Computed values

crystal	symmetry	case	method	remark	E_f [eV]
ordered Sn0.4Ge0.6	Cm	neutral germanium on the tin site (GeSn) (site 1 of 4), 30-atom supercell, Sn-rich conditions	HSE06 hybrid DFT	doubtful: it includes the strain energy of another functional's geometry	-0.02
Ta2AgAl3	P63/mmc	neutral Ag vacancy, 36-atom cell, from the pure elements	r2SCAN meta-GGA	-	0.76